Formula & Space group & System & Method & Remark & Result \\
\hline
VRh3 & Pm-3m & averaged over orientations, single crystal with fully diffuse surfaces & PBEsol + a Boltzmann size-effect model & not checked against measurements; its bulk resistivity comes from a calculation that missed its lab check & ρ(295 K) of a square wire, w = h = 5 nm 28.1 μΩ-cm; ρ(295 K) of a square wire, w = h = 10 nm 19.1 μΩ-cm; ρ(295 K) of a square wire, w = h = 20 nm 14.5 μΩ-cm; ρ(295 K) of a square wire, w = h = 50 nm 11.8 μΩ-cm \\
non-crystalline In-Zn oxide of metal composition In:Zn = 1:3 & - & O atom (bonded to 4 Zn; 2.91 Å from the defect) at an O vacancy holding two H (charge +2; as one H on metal and a hydroxyl; the missing O was bonded to 3 In and 1 Zn; nearest metals Zn at 2.1 Å, In at 2.1 Å, In at 2.2 Å, In at 2.7 Å and Zn at 2.8 Å) & HSE06 on r2SCAN geometries & such values missed their lab check; a learned potential made the glass; the sign means little, as η is near 1 & oxygen-17 quadrupolar coupling C_Q -2.46 MHz \\
the gas-phase dissociation SiH2I → SiH2 + I & - & - & ωB97M-V//ωB97X-D3(BJ) & not checked against measurements & bond dissociation energy (BDE) at 0 K 2.09 eV \\
substrate-free ZrO$_2$ film with a thickness of 6 cation layers, cut parallel to the (001) plane of the polar Pca21 crystal & - & polar axis: c, cell: 1x2 (53 Å²), positive face: F⁻ added, negative face: F replaces O, 3 of each per cell & one-shot HSE06 on r2SCAN+rVV10 orbitals and geometries & this method missed its lab check; the k-mesh can miss a band edge & IP (bulk VBM, P⁺ surface) 8.27 eV; ionisation energy I from bulk E$_v$ at the surface with negative bound charge 8.57 eV \\
amorphous multicomponent oxide with In, Ga and Zn cations in a mole ratio of 1:3:6 & - & O atom (neighbours Ga at 1.87 Å (which has 4 O), Zn at 1.90 Å (4 O), Zn at 1.95 Å (4 O), Zn at 2.21 Å (4 O)), pristine, quenched model 3 & HSE06 ΔSCF on r2SCAN geometries & not checked against measurements; a learned potential made the glass & E$_B$(O 1s) − ⟨E$_B$(O 1s, defect-free film)⟩ 0.17 eV \\
amorphous multicomponent oxide with In, Ga and Zn cations in a mole ratio of 3:1:2 & - & In atom (bonded to 4 O; 3.01 Å from the defect) at interstitial H (charge +1; as a hydroxyl; nearest metals Ga at 2.4 Å, In at 2.6 Å, In at 2.6 Å, Zn at 2.7 Å and In at 2.8 Å) & r²SCAN & not checked against measurements; a learned potential made the glass; without the cell's charged background, about 0.2 eV higher per unit of positive charge; with the core hole its sign may differ & initial-state chemical shift of the In 1s binding energy from its mean in the defect-free film 0.29 eV; In 1s binding energy shift without final-state effects, relative to the same atom in the absence of the defect 0.18 eV \\
gaseous TaCl2Br & - & name: bromodichlorotantalum & r2SCAN-D4//ωB97X-D3(BJ) & not checked against measurements & vertical photodetachment energy of the anion 1.79 eV \\
methylated amorphous SiO2 (a model of SiOCH), with 2.8 Si-CH3 and 1.4 OH per nm² & - & reaction O-H* + HfCl4 → O-HfCl3* + HCl at a full inhibitor layer of acetic acid (bound by AcOH + OH* → C2H3O2* + H2O; 0.7 per nm²), 1.45 nm² cell & r2SCAN+rVV10 & not checked against measurements; one patch of a glass that a learned potential made; the slab may have a lower form & saddle-point energy relative to the isolated reactants 0.28 eV; activation energy from the adsorbed state 1.27 eV; ΔE$_{TS}$ = E$_{TS}$(with inhibitor) − E$_{TS}$(without inhibitor), best site on each surface 0.57 eV; ΔE$_r$ for forming the adsorbed products from the non-interacting reactants 0.09 eV; E(separated products) − E(separated reactants) 0.36 eV \\
the second transition state in the aqueous cleavage of the Si-O bond of Si(OPO(OH)2)(OSiH3)2-OSiH3 (a cluster model of SiO2) by HF & - & 3 further explicit waters, etchant at 1 mol/L, associative path; at this point: H transfer & ωB97M-V/SMD//B3LYP-D4 & - & Si–O(leaving group) Wiberg bond index 0.46; q$_{IAO}$(central Si) 1.91 e; IAO-derived partial atomic charge on the O being displaced -0.91 e \\
CH$_3$Cl adsorbate on a Sc/Si-terminated ScSi(010) slab (bulk axes c < a < b) & - & - & detailed balance with unit sticking on RPBE//rev-vdW-DF2 & the same calculation in rev-vdW-DF2 missed its lab check on binding energies; the program warned about an electronic state & base-10 logarithm of the desorption rate constant in s⁻¹ at 200 °C 13.8; base-10 logarithm of the desorption rate constant in s⁻¹ at 300 °C 13.9; base-10 logarithm of the desorption rate constant in s⁻¹ at 400 °C 13.9 \\
Cu adatom on Cu(100), ε$_{biax}$ = +1.5% & - & - & PBEsol & not checked against measurements & minimum activation energy for surface diffusion by hopping 0.666 eV; energy barrier for the exchange mechanism with a surface atom 0.756 eV \\
gas-phase dissociative electron attachment e⁻ + MoO(OEt) → MoO⁻ + OEt & - & - & PBE0-D3(BJ)//ωB97X-D3(BJ) & not checked against measurements; a ground state's spin is unsure; a structure keeps a stray imaginary mode & thermodynamic energy threshold E$_{thr}$ at 0 K 3.40 eV \\
a vacancy of S in free-standing monolayer WS2 (2H) under 2% biaxial compression & - & - & HSE06 & such values missed their lab check & (0/-) thermodynamic transition level above the valence band edge 2.08 eV; (0/-) thermodynamic transition level below the conduction band edge 0.47 eV; CTL (0/-1) w.r.t. vacuum -3.96 eV \\
Ru & P6$_3$/mmc, hexagonal & Mo replacing Ru at the peak of the γ-surface path for a 1/3[$\bar{1}$2$\bar{1}$0] displacement on (10$\bar{1}$0) & r²SCAN & not checked against measurements; the reference site may not be converged & E$_{seg}$ at the site nearest the fault plane, negative for binding -0.252 eV \\
wurtzite-type AlN with dysprosium substituted on 25% of the cation sites & - & zero stress, one Al$_{36}$Dy$_{12}$N$_{48}$ special quasirandom structure (SQS) & PBEsol & - & open-circuit longitudinal sound velocity along the c axis 7.33 km s⁻¹ \\
wurtzite GaN & P63mc & Cu on Ga's site, in the growth that favours it most, with chemical potentials relative to the elements of -0.05 eV for Cu and -0.27 eV for Ga & r2SCAN with HSE06 band edges & not checked against measurements & E$_f$(q = +1, E$_F$ = E$_{VBM}$) 3.36 eV; E$_f$(q = 0, E$_F$ = E$_{VBM}$) 4.06 eV; E$_f$(q = -1, E$_F$ = E$_{VBM}$) 5.56 eV; E$_f$(q = -2, E$_F$ = E$_{VBM}$) 8.36 eV; formation energy for E$_F$ in the middle of the band gap 3.96 eV \\
4H-SiC & - & iron substituting for silicon, 4H polytype, charge 0, spin 2, on the hexagonal site of Si, about Cs symmetry, nucleus: Si with 4 C at 1.87 to 1.89 Å, 3.1 Å from the atom with the most spin, mean of 4 alike & PBEsol on HSE06 geometries & the isotropic part lacks core polarization & Si-29 contact hyperfine constant -8.93 MHz; axial component b of the ²⁹Si hyperfine tensor (A∥ = a + 2b) -0.91 MHz \\
gas-phase reaction Ru(C6H6) + Si(OH)4 → RuH(OSi(OH)3)(C6H6) & - & second reactant: a molecular model of a silanol, in a model with no Si-H; surface modeled: silica & ωB97M-V//ωB97X-D3(BJ) (ωB97X-V for some structures) & not checked against measurements & ΔG of reaction at 100 °C and 1 bar -94.9 kJ mol⁻¹; ΔG of reaction at 200 °C and 1 bar -76.2 kJ mol⁻¹; ΔG of reaction at 300 °C and 1 bar -57.3 kJ mol⁻¹; ΔG of reaction at 400 °C and 1 bar -38.5 kJ mol⁻¹ \\
N-doped 3C-SiC (F-43m, 4.5×10²⁰ cm⁻³, 0.926% of C sites substituted) & - & neutral dopants arranged periodically, fixed undoped r2SCAN cell, without spin-orbit interaction & r²SCAN & the same calculation in HSE06 missed its lab check & optical effective mass m*$_{opt}$ from rigidly filling the undoped host's conduction band with as many electrons 0.327 mₑ; unscreened plasma frequency ħω_p (rigid-band model of the undoped host, same electron density) 1.38 eV \\
the reactant complex of the gas-phase reaction HfI4 + cyclo[NHSiH2NHSiH2] → Hf(cyclo[NSiH2NHSiH2])I3 + HI & - & singlet; second reactant: a molecular model of a silazane ring of two Si; surface modeled: silicon nitride & ωB97M-V//ωB97X-D3(BJ) & not checked against measurements; a structure keeps a stray imaginary mode & ΔH(298 K) relative to separated reactants -91.4 kJ mol⁻¹ \\
amorphous HfO2 with 6.7 OH per nm², after adsorbing 6.7 HF per nm² & - & removal of one surface atom as HfF4(g), 1.20 nm² cell & RPBE//r2SCAN+rVV10 & not checked against measurements; a rebuilt layer, which a real surface needn't reach; an upper bound; one patch of a glass that a learned potential made & lowest removal energy found among the sites, with any ligands supplied by the surface 3.04 eV \\
AlCl* on Mo(111) & - & - & optB88-vdW//rev-vdW-DF2 & the same calculation in rev-vdW-DF2 missed its lab check; some starts fell apart, so it may be short-lived & adsorption energy (negative values indicate binding) -3.40 eV; formation energy (reference species: Al(s), HCl(g), H$_2$(g)) -3.20 eV \\
clean Si(001)-2×1 at an in-plane strain of −1.5% & - & reaction SiH4(g) → SiH3* + H* (dissociative adsorption) at the two atoms of one dimer (bare Si and bare Si), 2.29 nm² slab cell & r2SCAN+rVV10 & not checked against measurements & reactant adsorption energy (negative if bound) -0.41 eV; ΔE$_{rxn}$ from the separated reactants to the product -2.24 eV \\
subsurface interstitial O under the Al-terminated γ-TiAl(110) surface & - & indices of the four-atom cell, the most weakly bound atom of an adsorbed layer of 4.4 O atoms/nm² (3 per cell), with the others left on the surface, most stable site up to 2.15 Å deep & BEEF-vdW on rescaled rev-vdW-DF2 geometries & the same calculation in rev-vdW-DF2 missed its lab check on pure metals & relative energy vs. surface O 0.79 eV \\
alpha-Al$_2$O$_3$ & - & carbon substituting for aluminum, charge 0, spin 1/2, about C3 symmetry, nucleus: O with 3 Al at 1.76 to 1.86 Å, 2.63 Å from the atom with the most spin, mean of 3 alike & HSE06 & - & smallest-magnitude principal value of the ¹⁷O hyperfine tensor -3.04 MHz; intermediate-magnitude principal value of the ¹⁷O hyperfine tensor -3.07 MHz; principal component of A(¹⁷O) with the largest absolute value -10.0 MHz; core correction A$_{1c}$ to the ¹⁷O Fermi-contact hyperfine coupling 1.37 MHz \\
bare C54 TiSi$_2$(001) surface & - & acetylacetone (enol) adsorbed, lateral cell area: 1.57 nm² & RPBE//r2SCAN+rVV10 & not checked against measurements; the slab has a lower form & adsorption energy of the intact molecule, negative when bound -0.76 eV \\
reaction [Al(H$_3$SiO$_4$)(H$_2$O)$_5$]²⁺ ⇌ [Al(H$_3$SiO$_4$)(OH)(H$_2$O)$_4$]⁺ + H⁺ in aqueous solution & - & ligand, in any protonation state: silicate & ωB97M-V/C-PCM//B3LYP-D4 with no outer waters and a literature proton hydration energy & the same calculation in ωB97M-V/SMD missed its lab check & dissociation constant (pKa, 25 °C) -4.9 \\
amorphous multicomponent oxide with In, Ga and Zn cations in a mole ratio of 1:4:1 & - & O atom (bonded to 1 In and 2 Ga; 3.95 Å from the defect) at interstitial H (charge +1; as a hydroxyl; nearest metals Ga at 2.5 Å, Ga at 2.5 Å, Ga at 2.7 Å, Ga at 2.7 Å and Ga at 2.8 Å) & HSE06 on r2SCAN geometries & such values missed their lab check; a learned potential made the glass & oxygen-17 quadrupolar coupling C_Q 5.61 MHz \\
adsorbate-free c(4×4)β GaAs(001) & - & reaction AsH3(g) → AsH2* + H* (dissociative adsorption) at the two atoms of one dimer (bare As and bare As), dimer at the centre of its block, simulation cell of 1.28 nm² & RPBE//r2SCAN+rVV10 & r2SCAN+rVV10 missed its lab check on barriers; other bonds change too & reverse activation energy 0.41 eV \\
reaction of adsorbed Si$_3$H$_8$ with adsorbed F to give adsorbed SiH$_3$SiH$_2$SiH$_2$ and HF on silicon-terminated IrSi(011) (lattice constants b < a < c) & - & - & optB88-vdW//rev-vdW-DF2 & the same calculation in rev-vdW-DF2 missed its lab check & activation barrier with respect to the separately adsorbed reactants 1.69 eV \\
clean TiN(100) surface & - & reaction Ru(dmbd)(CO)3 → Ru(dmbd)(CO)2* + CO* (Ru(dmbd)(CO)3 = tricarbonyl(2,3-dimethylbutadiene)ruthenium) at a full inhibitor layer of butanethiol (bound by BuSH → C4H9S* + ½ H2; 5.6 per nm²), lateral cell area: 1.78 nm² & rev-vdW-DF2//r2SCAN+rVV10 & not checked against measurements; from a constrained structure, not a true saddle; the inhibitors move aside, over an unknown barrier; the reference layer relaxed to a lower form & saddle-point energy relative to the isolated reactants 6.07 eV; ΔE$_{TS}$ = E$_{TS}$(with inhibitor) − E$_{TS}$(without inhibitor), best site on each surface 6.63 eV \\
the reaction CHCHC(CHC)CHCH* + O* → CHCHC(CHC)CHC* + OH* on Ni(111) & - & - & harmonic transition-state theory on rev-vdW-DF2 & this method missed its lab check on barriers & base-10 logarithm of the per-site forward rate constant in s⁻¹ at 200 °C and unit coverages -0.2; base-10 logarithm of the per-site forward rate constant in s⁻¹ at 300 °C and unit coverages 2.1; base-10 logarithm of the per-site forward rate constant in s⁻¹ at 400 °C and unit coverages 3.8; lg(k$_{rev}$/s⁻¹) at 300 °C, site-normalised, unit coverages 3.5 \\